PET-OMat-S (machine-learned potential) predicts that Ge$_{3}$Si (R-3m, rhombohedral) has a mean atomic volume of 22.9 A^3/atom. r2SCAN+D3(BJ)-ATM predicts that TiPt3SSe7 (P3m1) has an electronic density of states near the Fermi level (within about 0.4 eV) of 0.240 states/eV per atom, a spin polarization ratio near the Fermi energy of 19.98 % and a largest atomic spin magnetic moment of 0.155 μB. PBE+D3(BJ) gives SeTeZr (P-6m2, hexagonal) (+2% uniaxial strain along [11-20]) an average transverse strain of -0.803 %. GGA-PBEsol gives orthorhombic BaCl$_{2}$ (remark: without LO-TO splitting) a highest-frequency Γ mode without LO–TO splitting of 204 cm⁻¹.